r2SCAN (our DFT code, on a learned potential's structure, mesh ang: 32) gives a (10-12) GB in Ru with C inserted in interstice 3 a segregation energy per defect of -0.0500 eV.
r²SCAN predicts that the P-doped Rh Σ11(113) GB (interstitial site 2) has a segregation energy per defect of -0.78 eV, a boundary energy of -0.54 J/m², an excess volume of 1.18 Å and a specific resistance of 0.615 fΩ m².
r2SCAN (our DFT code, on a learned potential's structure, mesh ang: 24) predicts that a Σ3(112) grain boundary in W with H in hole 1 and P for its roomy atom, in a 3-fold cell has a segregation energy per defect of -0.42 eV and a boundary energy of 0.52 J/m².
r2SCAN (our DFT code, on a learned potential's structure, mesh ang: 32) predicts that a (20-23) grain boundary in ruthenium with interstitial oxygen at both site 1 and site 3 has a segregation energy per defect of -1.54 eV.
r²SCAN predicts that a Σ3(111) grain boundary in Mo with C in hole 1, in a 2-fold cell has a segregation energy per defect of -2.38 eV and an excess volume of 0.377 Å.
PET-MAD (a learned potential) predicts that a Ru (10-12) grain boundary with C at interstitial site 3 and substitutional S at the tight site has a segregation energy per defect of -0.32 eV and an excess volume of 0.947 Å.
PET-MAD (a learned potential) predicts that a Σ9(221) copper bicrystal with a substitutional sulfur impurity at the small-volume boundary site has a segregation energy per defect of -0.24 eV and an excess volume of 1.03 Å.
r²SCAN gives the Σ5(310) grain boundary of Cu doped interstitially with C at site 1 a segregation energy per defect of -0.61 eV, a boundary energy of 0.49 J/m², an excess volume of 0.407 Å and a specific resistance of 0.616 fΩ m².
r²SCAN predicts that a Σ = 17 (410) CSL boundary in molybdenum whose large-volume site is occupied by a substitutional oxygen impurity has a segregation energy per defect of -0.43 eV, a boundary energy of 2.00 J/m², an excess volume of 0.709 Å and a specific resistance of 1.053 fΩ m².
r²SCAN predicts that the Cl-doped W Σ9(114) grain boundary (Cl replacing W at the open site) has a segregation energy per defect of -2.55 eV and an excess volume of 1.30 Å.
r2SCAN (VASP, on a learned potential's structure, cutoff ev: 450, mesh ang: 32, semicore: True) predicts that a Σ5(310) boundary in Mo with S segregated interstitially at both position 1 and position 3 has a segregation energy per defect of -2.38 eV.
r2SCAN (our DFT code, on a learned potential's structure, coarse mesh) gives a Σ = 17 (410) CSL boundary in copper whose large-volume site is occupied by a substitutional oxygen impurity a segregation energy per defect of -1.06 eV.